First-principles data

PBEsol predicts that tetragonal NaAgCdGeSe$_{4}$ (space group I$\bar{4}$) has a shear modulus (Hill average) of 9.33 GPa, a Young's modulus (Hill average) of 25.98 GPa, an elastic constant C11 of 58.31 GPa, an elastic constant C12 of 38.95 GPa, an elastic constant C13 of 36.24 GPa and an elastic constant C33 of 38.41 GPa.
r2SCAN gives ScZr2N2 (space group Immm) a resistivity at 300 K of 41 μΩ cm.